When a neutral Rh-on-Cd antisite defect in spinel CdRh2O4 (28-atom simulation cell) is calculated with r2SCAN meta-GGA, the computed largest E_g near the Fermi energy is 0.754 eV and the computed gap between the highest occupied and lowest unoccupied levels is 0.754 eV.
We ran DFT (PBEsol) on HgTl2SnI4 (C2/m) and found that its V/N is 36.8 Å³ per atom.
We ran EV93 on Ba2AuN (R-3m, rhombohedral) and found that its computed E_gap is 0.98 eV.
When S replacing N (site 3 of 4) in Hf5Zr2C3N4 (Cm, monoclinic) (1 of 12 replaced) is calculated with TM (remark: doubtful: it includes the strain energy of another functional's geometry), the substitutional energy is 1.89 eV.
We ran r2SCAN meta-GGA on Ti6CuGa2 (P-62m, hexagonal) and found that its V/N is 16.1 Å³ per atom.
We ran r2SCAN meta-GGA on Ta5W4Zn (P4/mmm, tetragonal) and found that its N(E) within ~0.2 eV of E_F is 0.642 states/eV per atom.
We ran r2SCAN meta-GGA on YSc4 (I4/mmm) and found that its lattice parameter a is 3.381 angstrom and its c-axis length is 23.27 angstrom.
We ran HSE03 on Mn2AuC(11-20) surface (R-3m, rhombohedral) (slab thickness = 5.8 Å) (remark: doubtful: it includes the strain energy of another functional's geometry) and found that its E_surf is 1.63 J m-2.
We ran WC on ScSbTe3(010) surface (Pnma, orthorhombic) (slab thickness = 8.4 Å) (remark: doubtful: it includes the strain energy of another functional's geometry) and found that its E_surf is 0.40 J m-2.
We ran r2SCAN meta-GGA on Ti substituting for Zr in ScZr4 (C2/m) (1 in 24) and found that its substitutional energy is 0.23 eV.
We ran PBEsol+DMFT on L12 Fe3Ge(311) surface (slab thickness = 4.3 Å) and found that its computed E_gap is 0.00 eV.
When the (110) surface of Ir3Rh5 (P4/mmm) (7.6 Å film) is calculated with HSE06 hybrid DFT, the N(E) within ~0.2 eV of E_F is 1.240 states/eV per atom.
When a (010) film of TlF (about 9 Å thick, with In for the outermost Tl) is calculated with HSEsol, the E_vac − E_CBM is 3.05 eV.
When CsKCd2P2(11-20) surface (P-3m1, trigonal) (slab thickness = 8.8 Å) is calculated with HSE06 hybrid DFT, the E_surf is 0.41 J m-2.
When ZnIn2SnSb4 (I-42m, tetragonal) is calculated with DFT (PBEsol), the Hill-averaged shear modulus G_H is 21.50 GPa, the isotropic Young's modulus in the Voigt–Reuss–Hill (VRH) scheme is 55.60 GPa, the elastic tensor component C11 is 63.83 GPa, the elastic tensor component C12 is 35.16 GPa, the elastic tensor component C13 is 34.94 GPa and the elastic tensor component C33 is 65.30 GPa.
When Cs2InCrI6 (Fm-3m, cubic) is calculated with TPSS (remark: not the ground state), the total magnetic moment per atom is 0.30 μ_B/atom.